DFT results

We ran LDA on the (110) AgMg3Sr4 surface in #123 (11.4 Å thick film) (remark: doubtful: it includes the strain energy of another functional's geometry) and found that its γ_surf is 0.73 J/m2. We ran LDA on the (100) AsCuGeZr surface in #129 (7.4 Å thick film) (remark: doubtful: it includes the strain energy of another functional's geometry) and found that its γ_surf is 1.73 J/m2. We ran LDA on the (100) rutile iridium(IV) oxide surface (6.7 Å thick film) (remark: doubtful: it includes the strain energy of another functional's geometry) and found that its γ_surf is 2.57 J/m2. We ran MACE-MPA-0 (machine-learned potential) on the (100) Ag2LaZn2 surface in #139 (6.4 Å thick film) and found that its γ_surf is 0.82 J/m2. When the (110) surface of HfPd4Zn5 in P4/mmm (4.4 Å film) is calculated with HSE (remark: doubtful: it includes the strain energy of another functional's geometry), the γ_surf is 1.31 J/m2. We ran LDA on the (100) surface of FrK2NbO4 in I-42m (16.2 Å film) (remark: doubtful: it includes the strain energy of another functional's geometry) and found that its γ_surf is 0.39 J/m2. We ran LDA on the (110) surface of CsO in Cmce (8.0 Å film) (remark: doubtful: it includes the strain energy of another functional's geometry) and found that its γ_surf is 0.37 J/m2. We ran r²SCAN+SOC on a (11-20)-oriented surface of tristrontium dibismuthide (Sr3Bi2) in #164 (11.2 Å thick film) (remark: doubtful: it includes the strain energy of another functional's geometry) and found that its γ_surf is 0.53 J/m2.